Calculated properties

| crystal | symmetry | system | method | remark | result |
|---|---|---|---|---|---|
| Sb3AsS6 | - | Se(S) (site 4 of 6) in a sheet, 1 of 18 replaced | r2SCAN | doubtful: it relaxed to a cell whose proportions differ from the given one's by over 8% | ΔE_sub 0.11 eV |
| TiMnTe4 | P-3m1 | Sb(Te) (next to 3 Ti), 1 of 16 replaced | HSE06 | doubtful: it includes the strain energy of another functional's geometry | ΔE_sub 1.15 eV |
| Mg2Ga5 | I4/mmm | - | PBEsol | - | density of states N(E) averaged over approximately EF ± 0.4 eV 0.267 states/eV per atom |
| Pd5Si | Cmcm | neutral Pd vacancy (next to 11 Pd and 1 Si), 36-atom cell | PBEsol | - | density of states N(E) averaged over approximately EF ± 0.4 eV 0.743 states/eV per atom |